## Nb₆Mo₅Pt [Immm]
DFT (r2SCAN) results
mass density: 10.24 g/cm^3
nearest-neighbor distance averaged over all atoms: 2.769 Å
unit-cell parameter a: 4.550 Å
lattice constant b: 6.433 Å
unit cell dimension c: 13.65 Å
Pt-site bond length averaged over the 14 nearest neighbours: 2.982 Å